Calculated properties

r²SCAN+rVV10 run on (001)-oriented Nb2Ti3 surface in I4/mmm, #139 finished: surface energy = 1.9 J/m2
DFT-r2SCAN run on Rh6Hf2H in Fm-3m, #225 finished: density = 13.29 g/cm³, energy above competing phases = -3 meV/atom, cohesive energy = 6.05 eV/atom, states at Fermi level = 0.50 per eV per atom